- Ni2PdPt2Fe2 (C2/m): rMS-RPBEl net magnetic moment 1.23 μB per atom
- Ga3Zn4Ba2Ge (C222), neutral Ge antisite on the Ga site (5-fold site), 30-atom cell, from the pure elements: DFT (PBEsol) formation energy -0.38 eV